First-principles data

## orthorhombic perovskite SrTcO3 in #62, (101) surface plane
r²SCAN results
surface energy γ: 1.39 J/m²

## SrMgOS in Cmcm
r²SCAN results
crystal density: 3.61 g/cm³
energy of cohesion: 4.77 eV per atom

## tetragonal RbTiCdAs2 in #93
r²SCAN results
remark: the magnetic order is undecided
net magnetization: 0.20 μB per atom

## cubic MoMn in #227, (210) surface plane
r²SCAN results
surface energy γ: 2.52 J/m²

## tetragonal NbVFeAl5 in #107
r²SCAN results
bulk modulus B: 137 GPa

## Ga2Sn2O3 in P2/m
r²SCAN+rVV10 results
computed band gap Eg: 0.00 eV

## rhombohedral LiSbF6 in #148, (01-12) surface plane
r²SCAN results
ionization potential (IP): 10.88 eV

## ZnGa2S4 in P-42m
the RPA on two polymorphs results
RPA correction to the energy relative to the starting structure: 0.0 meV/atom
RPA energy relative to the starting structure: 0.0 meV/atom

## trigonal Zr2SnS6 in #162
r²SCAN+rVV10 results
net magnetization: 0.00 μB per atom

## trigonal BeSiN2 in #156, (01-11) surface plane
r²SCAN results
surface energy γ: 1.70 J/m²

## triclinic Fe3V2O8 in #2
r²SCAN+U results
average volume per atom: 10.4 Å³/atom

## rhombohedral Sr2CrTcO6 in #148
r²SCAN+U results
formation energy from the elements: -2.63 eV per atom

## Tl2HgO2 in C2/m
r²SCANh results
computed band gap Eg: 1.94 eV

## monoclinic NiTi6N7 in #12
r²SCAN results
crystal density: 5.59 g/cm³
signed distance to the hull of all other phases (positive above): 55 meV/atom
energy of cohesion: 6.38 eV per atom
DOS at the Fermi level: 0.36 per eV per atom

## CuNiO3 in R-3, double counting: following, bands: r2scan, kelvin: 600
r²SCAN+DMFT at 600 K with no U on the anions results
smaller of the magnetic-ion shares of the valence and conduction band edge states in DMFT, taken as 0 when no gap exists or a wide band sets it: 0.00 %

## triclinic YSi5 in #1
r²SCAN results
computed band gap Eg: 0.00 eV

## cubic TiCo2Be in #225
GGA-PBEsol results
average volume per atom: 10.5 Å³/atom

## triclinic W3O8 in #2
r²SCAN+U results
remark: the magnetic order is undecided
largest atomic magnetic moment: 0.83 μ_B
magnetization: 0.00 T

## monoclinic InTe2 in #12
r²SCAN+rVV10 results
crystal density: 5.55 g/cm³
signed distance to the hull of all other phases (positive above): 101 meV/atom
energy of cohesion: 2.81 eV per atom
DOS at the Fermi level: 0.18 per eV per atom

## hexagonal LiBaAs in #187
r²SCAN+rVV10 results
crystal density: 4.53 g/cm³
signed distance to the hull of all other phases (positive above): 44 meV/atom
energy of cohesion: 3.45 eV per atom

## rhombohedral Mg3PN in #167
r²SCAN results
average volume per atom: 14.4 Å³/atom

## orthorhombic CoTe2 in #58, (010) surface plane
r²SCAN results
surface energy γ: 0.45 J/m²

## rhombohedral GaVO3 in #161
HSE06 fit to orders, Monte Carlo results
Curie temperature from HSE06 energy mapping: 28 K

## monoclinic ZnAl2TiS6 in #10, without spin polarization
r²SCAN+rVV10 results
formation energy from the elements: -1.29 eV per atom

## K2CdO(O2) in Cc
G0W0@HSE06 results
minimum direct G0W0 band gap (HSE06 starting point): 4.42 eV
Eg^dir − Eg (HSE06+G0W0): 0.00 eV

## Cr2GeC MAX phase, (0001) surface plane
r²SCAN results
surface energy γ: 1.78 J/m²

## MnFeGe2 in P4/mmm
r²SCAN results
largest atomic magnetic moment: 3.86 μ_B
magnetization: 0.00 T
absolute DOS spin polarization at EF: 0.00 %

## orthorhombic Co5AlSi2 in #71, double counting: fixed, bands: pbesol, kelvin: 600
PBEsol+DMFT at 600 K with a fixed double counting, paramagnetic results
DMFT spectral gap in the paramagnetic state: 0.0 eV
DMFT mass enhancement: 1.84
DMFT electronic specific heat coefficient per formula unit: 43.8 mJ/(mol K²)
maximum persistent local magnetic moment along one axis in the paramagnetic state (DMFT): 0.50 μ_B
largest equal-time local moment along one axis in DMFT: 1.48 μ_B

## Y2Zn2TaN5 in P21/m
r²SCAN results
net magnetization: 0.00 μB per atom

## monoclinic YCuNiS4 in #8
r²SCAN+rVV10 results
crystal density: 4.43 g/cm³
signed distance to the hull of all other phases (positive above): 190 meV/atom
energy of cohesion: 4.61 eV per atom
DOS at the Fermi level: 0.16 per eV per atom

## monoclinic ZrTiGe2N5 in #11
r²SCAN results
average volume per atom: 11.8 Å³/atom

## monoclinic GeSb2O7 in #15
r²SCAN+rVV10 results
average volume per atom: 10.7 Å³/atom